Ag2Te2Se (space group C2/m), -4.5% biaxial strain in the (001) plane | HSE03 | density of states within about 0.2 eV of the Fermi energy: 0.376 states/eV per atom
Ga1 N1 Nb3 (space group Cmcm, no. 63), biaxial ε_∥ = +0.8%, (001) plane | optPBE-vdW | density of states within about 0.2 eV of the Fermi energy: 0.491 states/eV per atom
WCo2Zn (space group P4/mmm) | HSE | density of states within about 0.2 eV of the Fermi energy: 0.455 states/eV per atom | ⟨v_F⟩: 6.369 10⁵ m/s
Cu1 Ga1 Mg4 (space group I422, no. 97), biaxial ε_∥ = +2.4%, (110) plane | N12-SX | density of states within about 0.2 eV of the Fermi energy: 0.295 states/eV per atom
Al4 Pt1 Ru3 (space group Pmmm, no. 47) | LDA (VWN) | density of states within about 0.2 eV of the Fermi energy: 0.552 states/eV per atom
Pd5 Se1 Y1 (space group P4/mmm, no. 123), uniaxial strain ∥ [001]: +3% | AM05 | density of states within about 0.2 eV of the Fermi energy: 0.465 states/eV per atom
Co1 Mn1 Pd1 V1 (space group Pmmm, no. 47) | LDA (remark: doubtful) | density of states within about 0.2 eV of the Fermi energy: 0.801 states/eV per atom | ⟨v_F⟩: 3.426 10⁵ m/s | spin polarization P close to the Fermi level: 1.41 % | shear modulus (VRH average): 139.4 GPa | isotropic Young's modulus in the Voigt–Reuss–Hill (VRH) scheme: 350.9 GPa | maximum spin magnetic moment on a single atom: 1.667 Bohr magnetons
Ca1 S1 Sc1 Se1 (space group R3m, no. 160), in the CaYSeS lattice | GGA-PBEsol | density of states within about 0.2 eV of the Fermi energy: 0.498 states/eV per atom | ⟨v_F⟩: 4.316 10⁵ m/s
Ge1 Pt1 Sn2 Sr1 (space group I4mm, no. 107) | GGA-PBEsol | density of states within about 0.2 eV of the Fermi energy: 0.273 states/eV per atom | shear modulus (VRH average): 30.11 GPa | isotropic Young's modulus in the Voigt–Reuss–Hill (VRH) scheme: 79.77 GPa | C11: 115.1 GPa | C12: 47.07 GPa | C13: 60.62 GPa
C3 Zn2 Zr5 (space group R-3m, no. 166) | vdW-DF3-opt1 | density of states within about 0.2 eV of the Fermi energy: 0.630 states/eV per atom
TaPt2 (space group Fd-3m) | PBEsol+SOC | density of states within about 0.2 eV of the Fermi energy: 1.053 states/eV per atom
Pt3 Ti2 (space group Immm, no. 71) | LDA | density of states within about 0.2 eV of the Fermi energy: 0.863 states/eV per atom